DFT results

A gain peak (mostly the Si-O stretch of O bonded to two Si) in the infrared difference spectrum (after less before, reacting groups only, field normal to the surface, 20 cm-1 line width) of the step O-H* + SiH3(NiPr2) → O-SiH3* + HNiPr2 on SiO$_2$ (amorphous, surface OH: 4.1 nm⁻²) (1.5 nm² surface cell) was studied in r²SCAN+rVV10 (remark: such values missed their lab check in r2SCAN+rVV10; one small patch, and a learned potential made the glass; the product may have lower forms), where its ν̃_harm equals 1122 cm^-1. Within r²SCAN+rVV10, the band of the rock of GeH3 bonded to Ge (2 modes per cell) at the reacting site before the step GeH3* → GeH* + H2(g) (at the two atoms of one dimer (Ge-GeH3 and Ge-H)) on Si(001)-2×1 with adsorbed H on all spectator sites (2.4 nm² surface cell) is found to have an intensity-weighted mean harmonic frequency of 455 cm^-1 and a harmonic freq. (deuterated, H → D) of 334 cm^-1.